Calculated properties

crystal; space group; case; method; result
zirconium iron silicide ZrFe2Si2; I4/mmm; no spin; r2SCAN meta-GGA; "rigidity modulus 102 GPa; tensile modulus 261 GPa"
NaSbF6; Fm-3m; -; DFT (PBE); bulk elastic modulus 20 GPa
silver manganese oxide AgMnO2; C2/m; -; DFT (PBE); "highest magnetic moment on any atom 3.09 μ_B; saturation magnetization 0.00 T; energy of the lowest non-ferromagnetic order relative to the ferromagnetic state -89 meV per magnetic atom"
barium magnesium fluoride Ba2MgF6; I4/mmm; -; r2SCAN meta-GGA; bulk elastic modulus 68 GPa
Mn-Be-Al compound Mn9Be4Al3; I4/mmm; -; r2SCAN meta-GGA; "highest magnetic moment on any atom 3.50 μ_B; saturation magnetization 1.14 T; absolute DOS spin polarization at E_F 44 %; energy of the lowest non-ferromagnetic order relative to the ferromagnetic state -60.8 meV per magnetic atom"
Mg2HgZnPo4; I-4; -; r2SCAN+rVV10; magnetization M 0.00 μ_B/atom
cesium thorium fluoride Cs2ThF6; P-3; -; r2SCAN meta-GGA; cell volume per atom 21.6 A^3/atom
rubidium palladium iodide Rb2PdI6; Fm-3m; -; HSE06 hybrid DFT; calculated lowest direct bandgap 0.41 eV